Calculated properties

According to HSE, ordered Mg$_{0.5}$Cd$_{0.5}$Se (P$\bar{4}$m2) has a calculated lowest direct bandgap of 2.50 eV and a calculated band gap in the presence of spin-orbit coupling of 2.37 eV.